Computed values

Cd7Ge (P4/mmm, tetragonal) | PET-OMat-S (machine-learned potential) | bulk modulus: 43 GPa
cadmium gallium oxide spinel | DFT (r2SCAN) | mean electron effective mass: 0.23 electron masses
ZrPt3Si3Ge (Pm, monoclinic) | PET-OMAD-S (machine-learned potential) | volume: 16 Å³ per atom
Ni6CrO8 (R-3m, rhombohedral) | PBE+U | net magnetic moment: 0.1 μB per atom
MnRu3 (P4/mmm, tetragonal), using the MnFe3 cell parameters | DFT (PBEsol) | mean distance to the nearest neighbour: 2.370 Å | mean distance from the Ru site to its 8 nearest neighbours: 2.438 Å
Ti2SiGe (Pmmm), -0.5% biaxial strain in the (001) plane | DFT (PBE) | density of states within about 0.2 eV of the Fermi level: 0.590 states/eV per atom
HfTiS2Se2, nanosheet, +1.6% in-plane biaxial strain | PET-OMat-S (machine-learned potential) | energy relative to the unstrained cell: 4.946 meV/atom | mean in-plane stress, positive in tension: 1.275 N/m
antimony tritelluride (Sb2Te3) (Pnma, orthorhombic) | HSE06@PBE (remark: doubtful) | calculated band gap: 0.7 eV [measured: Sb2Te3 (phase not stated): band gap 0.3 eV (thermal gap, slowly crystallized samples; zero gap also reported)]
SbB7N8 (Cm), +0.75% uniaxial strain along [010] | PBE+D3(BJ) | longest distance from B to its first shell of neighbours: 1.480 Å
MgCdS2 (R-3m), -1.5% biaxial strain in the (0001) plane | DFT-LDA | volume: 18 Å³ per atom
InGaS2 (P-6m2, hexagonal) | DFT (PBE) | hole mass (harmonic mean over directions): 0.346 m_e
LuIn3 (Pm-3m, cubic), using the LaIn3 cell parameters | DFT (PBEsol) | lowest optical phonon at the zone centre (negative if imaginary): 68.35 cm⁻¹